DFT results

compound	space group	functional	result	experiment
Sn(OH)Br	C2/m, #12	DFT-HSE06	computed lowest direct bandgap 2.84 eV	-
GdMgAu2	Fm-3m, #225	r2SCAN+rVV10	rigidity modulus 8 GPa; E-modulus 24 GPa	-
Sc3SiN	Pm-3m, #221	DFT-r2SCAN	bulk modulus B 125 GPa	-
manganese disulfide	P21/c, #14	DFT-PBE	ρ_calc 4.82 g/cm³; E_compound − E_competing phases 11 meV atom⁻¹; cohesive energy per atom 3.91 eV per atom	MnS2 (Pa-3): density = 3.46 g/cm³
CsLaS2	R-3m, #166	HSEsol	computed bandgap energy 3.2 eV	-
YMgSi	Pnma, #62	DFT-r2SCAN	average volume per atom 22 A^3/atom	-
OsIrB2	Imm2, #44	DFT-r2SCAN	ρ_calc 15.99 g/cm³; E_compound − E_competing phases 32 meV atom⁻¹; cohesive energy per atom 7.14 eV per atom; DOS at E_F 0.23 per eV per atom	-
CsNaAg2Te2	P-6m2, #187	r2SCAN+rVV10	formation energy from the elements -0.7 eV per atom	-
Cs7Mn2F11	Cmmm, #65	r2SCAN+U	computed bandgap energy 4.2 eV	-
LiVI3	R3c, #161	r2SCAN+rVV10	maximum on-site magnetic moment 2.67 μB; magnetization 0.24 T; energy gain of the FM state over the most stable alternative spin configuration 4 meV per magnetic atom	-
Cr3WO8	Immm	r2SCAN+U	net magnetization 0.7 μ_B/atom	-
Cs2KCuF6 double perovskite	-	r2SCAN+rVV10	rigidity modulus 22 GPa; E-modulus 58 GPa	-
ErTi3Bi4	Fmmm, #69	DFT-PBE	ρ_calc 10.04 g/cm³; E_compound − E_competing phases -40 meV atom⁻¹; DOS at E_F 0.43 per eV per atom	-
copper germanium selenide	C2, #5	DFT-PBE	computed bandgap energy 0.0 eV	Cu2GeSe3 (Imm2): band gap = 0.78 eV (direct)
Li9Cr2N7	C2, #5	DFT-r2SCAN	computed bandgap energy 1.9 eV	-
K3Na12I5F10	P4/mmm	DFT-r2SCAN	average volume per atom 21 A^3/atom	-
Li4CoMn2N3	C2, #5	r2SCAN+rVV10	maximum on-site magnetic moment 3.12 μB; magnetization 0.00 T	-
NaAgIn2Te4	I-4, #82	r2SCAN+rVV10	Debye average elastic wave velocity (v_m) 1.39 km s⁻¹; highest acoustic velocity v_max over all propagation directions 3.06 km s⁻¹; minimum sound velocity over all directions 0.98 km s⁻¹; polycrystalline acoustic impedance 15.0 MRayl; minimum lattice thermal conductivity at 300 K (Cahill model) 0.27 W/(m K)	-
LiCaGaN2	P21/c	r2SCAN+rVV10	ρ_calc 4.14 g/cm³; cohesive energy per atom 4.21 eV per atom	LiCaGaN2 (monoclinic): density = 4.042 g/cm³ (173 K, calculated from X-ray cell)
Ba2CoUO6	Fm-3m	r2SCAN+U	computed bandgap energy 1.5 eV	-
CsVN2	Fd-3m, #227	r2SCAN+rVV10	orientationally averaged coefficient of linear thermal expansion α_L at 300 K from fully quasiharmonic r²SCAN calculations 1.5 ppm/K; proportion of the positive part of the thermal expansion coefficient α at 300 K cancelled by phonons with Grüneisen parameter γ < 0, from the r2SCAN functional 67 %	-
CaBeSiO4	I-4	DFT-HSE06	average volume per atom 12 A^3/atom	-
AgNiCrF6	F-43m, #216	DFT-PBE	net magnetization 0.6 μ_B/atom	-
SrZn2	P4332	DFT-r2SCAN	ρ_calc 4.81 g/cm³; E_compound − E_competing phases 12 meV atom⁻¹; cohesive energy per atom 1.81 eV per atom; DOS at E_F 0.41 per eV per atom	-